DFT results

compound  symmetry  case  method  remark  result
zinc-blende ZnSe  -  Fe substitutional on Zn, lowest-energy configuration for each charge state  DD-r²SCAN  not checked against measurements  relaxation volume (charge 0) 2.1 Å³; slope of the formation energy with tensile biaxial strain in the (001) plane (charge 0) -7 meV/%; slope of the formation energy with tensile strain under uniaxial stress along [110] (charge 0) -4 meV/%
tetragonal rutile SnO2  -  Pd interstitial defect, at the global minimum of its migration energy profile  hybrid DFT (HSE06)  not checked against measurements  relaxation volume (charge +2, Fermi level at the valence band top) 13.2 Å³; relaxation volume (charge +2, Fermi level at the conduction band bottom) 30.8 Å³
beta-Si3N4  -  Hf–O complex (Hf_Si–O_N), lowest-energy configuration for each charge state  DD-r²SCAN  not checked against measurements  relaxation volume (charge +1, Fermi level at the valence band top) 10.2 Å³; relaxation volume (charge +1, Fermi level at the conduction band bottom) 12.4 Å³; slope of the formation energy with tensile biaxial strain in the (001) plane (charge +1, Fermi level at the valence band top) -244 meV/%; slope of the formation energy with tensile strain under uniaxial stress along [100] (charge +1, Fermi level at the valence band top, minimum over orientations) -156 meV/%; slope of the formation energy with tensile strain under uniaxial stress along [100] (charge +1, Fermi level at the valence band top, maximum over orientations) -3 meV/%
beta-Ga2O3  C2/m  Zn on Ga's site next to interstitial H, in its lowest form at each charge  DD-r²SCAN  not checked against measurements  relaxation volume (charge +1, Fermi level at the valence band top) 6.5 Å³; relaxation volume (charge +1, Fermi level at the conduction band bottom) 13.7 Å³
ZrHfO4  Pc  Y–Y complex (Y_Zr–Y_Zr), ordered alloy, lowest-energy configuration for each charge state  hybrid DFT (HSE06)  not checked against measurements  relaxation volume (charge 0) 16.8 Å³; slope of the formation energy with tensile biaxial strain in the (001) plane (charge 0) -266 meV/%; slope of the formation energy with tensile strain under uniaxial stress along [100] (charge 0) 0 meV/%
α-quartz SiO2  -  Ga–K complex (Ga_Si–K_i), lowest-energy configuration for each charge state  DD-r²SCAN  depends on the cell's size; not checked against measurements  relaxation volume (charge +1, Fermi level at the valence band top) 43.3 Å³; relaxation volume (charge +1, Fermi level at the conduction band bottom) 64.0 Å³
4H-SiC  -  N–N complex (N_C–N_i), lowest-energy configuration for each charge state  DD-r²SCAN  not checked against measurements  relaxation volume (charge +1, Fermi level at the valence band top) 8.1 Å³; relaxation volume (charge +1, Fermi level at the conduction band bottom) 8.6 Å³; slope of the formation energy with tensile biaxial strain in the (001) plane (charge +1, Fermi level at the valence band top) -290 meV/%; slope of the formation energy with tensile strain under uniaxial stress along [100] (charge +1, Fermi level at the valence band top, minimum over orientations) -173 meV/%; slope of the formation energy with tensile strain under uniaxial stress along [100] (charge +1, Fermi level at the valence band top, maximum over orientations) -2 meV/%
wurtzite GaN  -  Ca–Fe complex (Ca_Ga–Fe_Ga), lowest-energy configuration for each charge state  DD-r²SCAN  not checked against measurements  relaxation volume (charge -1, Fermi level at the valence band top) 12.1 Å³; relaxation volume (charge -1, Fermi level at the conduction band bottom) 6.1 Å³; slope of the formation energy with tensile biaxial strain in the (001) plane (charge -1, Fermi level at the valence band top) -264 meV/%; slope of the formation energy with tensile strain under uniaxial stress along [100] (charge -1, Fermi level at the valence band top, minimum over orientations) -90 meV/%; slope of the formation energy with tensile strain under uniaxial stress along [100] (charge -1, Fermi level at the valence band top, maximum over orientations) -85 meV/%
α-Al2O3  R-3c  Cl–Zr complex (Cl_O–Zr_Al), lowest-energy configuration for each charge state  hybrid DFT (HSE06)  the spin is unsure; not checked against measurements  relaxation volume (charge 0) 24.3 Å³
cubic AlAs  -  C–Si complex (C_As–Si_Al), lowest-energy configuration for each charge state  DD-r²SCAN  not checked against measurements  relaxation volume (charge 0) -34.6 Å³; slope of the formation energy with tensile biaxial strain in the (001) plane (charge 0) 177 meV/%; slope of the formation energy with tensile strain under uniaxial stress along [110] (charge 0, minimum over orientations) 82 meV/%; slope of the formation energy with tensile strain under uniaxial stress along [110] (charge 0, maximum over orientations) 92 meV/%
rhombohedral AlLaO3  R-3c  F–Sr complex (F_O–Sr_La), lowest-energy configuration for each charge state  DD-r²SCAN  rough, as the host's stress is far from linear; depends on the cell's size; not checked against measurements  relaxation volume (charge +1, Fermi level at the valence band top) 1.3 Å³; relaxation volume (charge +1, Fermi level at the conduction band bottom) -0.1 Å³
cubic BAs  F-43m  Ti interstitial defect, at the global minimum of its migration energy profile  DFT-PBEsol  not checked against measurements  relaxation volume (charge 0) 15.0 Å³
Al2Cu  I4/mcm  C–vacancy complex (C_i–v_Cu)  DFT (r2SCAN)  -  relaxation volume (192-site supercell) 0.8 Å³; distance from the defect atom to the nearest Al atom 1.93 Å; distance from the C defect atom to the center of the vacant site 2.56 Å
monoclinic ZrO2  -  Mg–N complex (Mg_Zr–N_O), lowest-energy configuration for each charge state  hybrid DFT (HSE06)  not checked against measurements  relaxation volume (charge +2, Fermi level at the valence band top) 5.1 Å³; relaxation volume (charge +2, Fermi level at the conduction band bottom) 4.0 Å³
monoclinic HfO2  -  Nb–N complex (Nb_Hf–N_i), lowest-energy configuration for each charge state  DD-r²SCAN  not checked against measurements  relaxation volume (charge 0) 5.0 Å³; slope of the formation energy with tensile biaxial strain in the (001) plane (charge 0) 90 meV/%; slope of the formation energy with tensile strain under uniaxial stress along [100] (charge 0) -27 meV/%
ZB InP  -  Zr substitutional on In, lowest-energy configuration for each charge state  DD-r²SCAN  -  relaxation volume (charge +1, Fermi level at the valence band top) 3.9 Å³; relaxation volume (charge +1, Fermi level at the conduction band bottom) 17.9 Å³; slope of the formation energy with tensile biaxial strain in the (001) plane (charge +1, Fermi level at the valence band top) -16 meV/%; slope of the formation energy with tensile strain under uniaxial stress along [110] (charge +1, Fermi level at the valence band top) -8 meV/%
CaAl4  I4/mmm  rearranged defect originating from C_Ca  DFT (r2SCAN)  a host atom left its site as it relaxed; may depend on the cell's size  relaxation volume (180-site supercell) -23.9 Å³; distance from the defect atom to the nearest Al atom 1.97 Å; distance from the C defect atom to the center of the site where it began 2.24 Å
Ta2N  P-31m  B interstitial defect, competing low-energy geometry, B_N plus the kicked-out N in an off-lattice position, B coordination: 6 Ta + 1 N, d(B–nearest ideal N site) = 0.13 Å  DFT (r2SCAN)  rough, from a coarse k-mesh  relaxation volume 6.0 Å³
diamond cubic Si  Fd-3m  Pt on Si's site next to Sb on Si's site, in its lowest form at each charge  DFT (r2SCAN)  the spin is unsure  relaxation volume (charge -1, Fermi level at the valence band top) 10.7 Å³; relaxation volume (charge -1, Fermi level at the conduction band bottom) 13.5 Å³; slope of the formation energy with tensile biaxial strain in the (001) plane (charge -1, Fermi level at the valence band top, minimum over orientations) -202 meV/%; slope of the formation energy with tensile biaxial strain in the (001) plane (charge -1, Fermi level at the valence band top, maximum over orientations) -22 meV/%; slope of the formation energy with tensile strain under uniaxial stress along [110] (charge -1, Fermi level at the valence band top, minimum over orientations) -110 meV/%; slope of the formation energy with tensile strain under uniaxial stress along [110] (charge -1, Fermi level at the valence band top, maximum over orientations) 30 meV/%
C  Fd-3m  substitutional Cr atom, lowest-energy configuration for each charge state  DFT (r2SCAN)  -  relaxation volume (charge 0) 10.0 Å³; slope of the formation energy with tensile biaxial strain in the (001) plane (charge 0) -503 meV/%; slope of the formation energy with tensile strain under uniaxial stress along [110] (charge 0) -248 meV/%
hexagonal La2O3  P-3m1  Al on La's site next to Zr on La's site, in its lowest form at each charge  DD-r²SCAN  not checked against measurements  relaxation volume (charge +1, Fermi level at the valence band top) -10.4 Å³; relaxation volume (charge +1, Fermi level at the conduction band bottom) -9.9 Å³; slope of the formation energy with tensile biaxial strain in the (001) plane (charge +1, Fermi level at the valence band top) 419 meV/%; slope of the formation energy with tensile strain under uniaxial stress along [100] (charge +1, Fermi level at the valence band top, minimum over orientations) 70 meV/%; slope of the formation energy with tensile strain under uniaxial stress along [100] (charge +1, Fermi level at the valence band top, maximum over orientations) 88 meV/%
cubic Y2O3  Ia-3  Ge–Zr complex (Ge_Y–Zr_Y), lowest-energy configuration for each charge state  DD-r²SCAN  not checked against measurements  relaxation volume (charge -1, Fermi level at the valence band top) 1.0 Å³; relaxation volume (charge -1, Fermi level at the conduction band bottom) -3.7 Å³
HfSiO4  I4_1/amd  F–Y complex (F_O–Y_Hf), lowest-energy configuration for each charge state  DD-r²SCAN  not checked against measurements  relaxation volume (charge +1, Fermi level at the valence band top) 10.0 Å³; relaxation volume (charge +1, Fermi level at the conduction band bottom) 13.9 Å³
wurtzite ZnO  P63mc  interstitial Pd, in the lowest form on its migration path  DFT-PBEsol  a rival form or path lies close; not checked against measurements  relaxation volume (charge +1, Fermi level at the valence band top) 19.4 Å³; relaxation volume (charge +1, Fermi level at the conduction band bottom) 21.0 Å³
ZnTe  F-43m  vacancy–vacancy complex (v_Zn–v_Zn), lowest-energy configuration for each charge state  hybrid DFT (HSE06)  the pair may not be bound; an unsure charge correction; not checked against measurements  relaxation volume (charge -4, Fermi level at the valence band top) -25.4 Å³; relaxation volume (charge -4, Fermi level at the conduction band bottom) -95.5 Å³
TiSi2  Cmcm  C–vacancy complex (C_i–v_Ti)  DFT (r2SCAN)  only metastable, as the same atoms are lower as a pair  relaxation volume (216-site supercell) 1.9 Å³; distance from the defect atom to the nearest Si atom 1.83 Å; distance from the C defect atom to the center of the vacant site 1.62 Å; Bader charge of the C defect atom -2.59 e
MgO  Fm-3m  Ga–Na complex (Ga_Mg–Na_Mg), lowest-energy configuration for each charge state  DFT (r2SCAN)  the pair may not be bound; not checked against measurements  relaxation volume (charge -2, Fermi level at the valence band top) 21.0 Å³; relaxation volume (charge -2, Fermi level at the conduction band bottom) 1.4 Å³; slope of the formation energy with tensile biaxial strain in the (001) plane (charge -2, Fermi level at the valence band top) -303 meV/%; slope of the formation energy with tensile strain under uniaxial stress along [110] (charge -2, Fermi level at the valence band top, minimum over orientations) -162 meV/%; slope of the formation energy with tensile strain under uniaxial stress along [110] (charge -2, Fermi level at the valence band top, maximum over orientations) -126 meV/%
wurtzite AlN  -  Ge–Sc complex (Ge_Al–Sc_Al), lowest-energy configuration for each charge state  DD-r²SCAN  not checked against measurements  relaxation volume (charge +1, Fermi level at the valence band top) 7.5 Å³; relaxation volume (charge +1, Fermi level at the conduction band bottom) 14.5 Å³; slope of the formation energy with tensile biaxial strain in the (001) plane (charge +1, Fermi level at the valence band top) -92 meV/%; slope of the formation energy with tensile strain under uniaxial stress along [100] (charge +1, Fermi level at the valence band top, minimum over orientations) -42 meV/%; slope of the formation energy with tensile strain under uniaxial stress along [100] (charge +1, Fermi level at the valence band top, maximum over orientations) -27 meV/%
sinoite (Si2N2O)  -  C–P complex (C_N–P_Si), lowest-energy configuration for each charge state  DD-r²SCAN  not checked against measurements  relaxation volume (charge +1, Fermi level at the valence band top) -2.4 Å³; relaxation volume (charge +1, Fermi level at the conduction band bottom) 7.8 Å³
zinc-blende GaP  F-43m  S–H complex (S_P–H_i), lowest-energy configuration for each charge state  DFT (r2SCAN)  the pair may not be bound; not checked against measurements  relaxation volume (charge +2, Fermi level at the valence band top) 15.1 Å³; relaxation volume (charge +2, Fermi level at the conduction band bottom) 8.9 Å³; slope of the formation energy with tensile biaxial strain in the (001) plane (charge +2, Fermi level at the valence band top, minimum over orientations) -95 meV/%; slope of the formation energy with tensile biaxial strain in the (001) plane (charge +2, Fermi level at the valence band top, maximum over orientations) -95 meV/%; slope of the formation energy with tensile strain under uniaxial stress along [110] (charge +2, Fermi level at the valence band top, minimum over orientations) -64 meV/%; slope of the formation energy with tensile strain under uniaxial stress along [110] (charge +2, Fermi level at the valence band top, maximum over orientations) -29 meV/%
Ta  Im-3m  Co on Ta's site next to a vacancy of Ta, in the lowest form on its migration path  RPBE  the same calculation in PBEsol missed its lab check  relaxation volume -16.6 Å³